Compound & Symmetry & Case & Method & Remark & Configuration coordinate displacement ΔQ for the -1/-2 transition [amu^½ Å] & ΔR$_{max}$ between charge states -1 and -2 [angstrom] \\
\hline
β-Si3N4 & P63/m & vacancy of Si next to interstitial H, net spin 0 μB at charge -1 and 1 μB at charge -2, in a metastable form at charge -1 & HISS & one charge is never the lowest (negative U) & 1.24 & 0.25 \\